First-principles data

ωB97M-V//ωB97X-D3(BJ) gives gaseous GaMeBr2 (name: dibromo(methyl)gallium) a Br 4p contribution to the hole orbital after ionisation without geometry relaxation of 92 %, a C 2p contribution to the hole orbital after ionisation without geometry relaxation of 6 % and a r_rms of the orbital vacated on vertical ionisation of 2.0 Å.

ωB97M-V//ωB97X-D3(BJ) predicts that gaseous CoCl2Br (name: bromodichlorocobalt) has a Br 4p contribution to the hole orbital after ionisation without geometry relaxation of 60 %, a Cl 3p contribution to the hole orbital after ionisation without geometry relaxation of 38 % and a r_rms of the orbital vacated on vertical ionisation of 2.2 Å.

ωB97M-V//ωB97X-D3(BJ) predicts that gaseous [AlBr3]2 (name: aluminium tribromide dimer) has a Br 4p contribution to the hole orbital after ionisation without geometry relaxation of 99 % and a r_rms of the orbital vacated on vertical ionisation of 2.4 Å.

ωB97M-V//ωB97X-D3(BJ) predicts that gaseous NH2Br (name: bromoamine) has a Br 4p contribution to the hole orbital after ionisation without geometry relaxation of 59 %, a N 2p contribution to the hole orbital after ionisation without geometry relaxation of 35 %, a N 2s contribution to the hole orbital after ionisation without geometry relaxation of 4 % and a r_rms of the orbital vacated on vertical ionisation of 1.5 Å.